First-principles data

Within DFT (PBEsol), a (11-20)-oriented Y2CS surface [P63/mmc] (thickness t = 9.2 Å) is found to have a surface formation energy of 1.64 J/m².